Within PET-OMAD-S (machine-learned potential), Cu2SiSeTe2 in Cmc2_1 is found to have a mean atomic volume of 23.7 Å³ per atom.
As replacing Sn (site 4 of 6) in AuCuInSn3 in P3m1 (1 in 18) was studied in HSE12s, where its mean density of states in a window of roughly ±0.4 eV centred on EF equals 0.347 states/eV per atom.
Within DFT (r2SCAN), the (101) surface of Co2PtNi2Al5 in P4/mmm (8.3 Å film) is found to have a net spin moment of 0.18 μ_B/atom.
Within DFT (r2SCAN), C replacing Ge (site 3 of 3) in ordered Sn0.125Ge0.75Si0.125 in I-4 (1 in 24) is found to have a lattice constant a of 5.702 angstrom, a lattice parameter c of 11.25 angstrom, an average distance from the dopant site to its 4 nearest neighbors of 2.084 angstrom and a relative change in mean atomic volume of -3.858 %.
Within DFT (PBEsol), Re replacing Ag in chalcopyrite silver aluminium sulfide in I-42d (1 in 8) is found to have a substitution energy E_sub of 4.51 eV.
ordered CaHf0.5Zr1.5Ir2 in C222 was studied in SevenNet-0 (machine-learned potential), where its maximum zone-centre vibrational frequency of the computational cell equals 196.4 cm-1 and its E_mix (ref. CaHf2Ir2 and CaZr2Ir2, both I4/mmm) equals -0.350 meV per atom.
A neutral vacant Ir site in Ba2IrAgN in P4/mmm (30-atom cell) was studied in HSE03, where its mean density of states in a window of roughly ±0.4 eV centred on EF equals 0.433 states/eV per atom.
TiV2WN2 in Imm2 was studied in DFT (r2SCAN), where its mean atomic volume equals 11.4 Å³ per atom.
Within DFT (LDA), a (001)-oriented surface of IrPt in I4_1/amd (3.9 Å film) is found to have a workfunction of 5.77 eV.
Within DFT (PBEsol), a (101)-oriented surface of ordered Li2S0.5Se0.5 in P4/mmm (6.7 Å film) is found to have an E_vac − E_CBM of 1.33 eV.
Within DFT (r2SCAN), Ta3TiC3Si in Cm is found to have a mean density of states in a window of roughly ±0.4 eV centred on EF of 0.307 states/eV per atom.
A neutral Se-on-S antisite in Sc4PSe2S in P2/m (32-atom cell) was studied in HISS, where its mean density of states in a window of roughly ±0.4 eV centred on EF equals 0.349 states/eV per atom.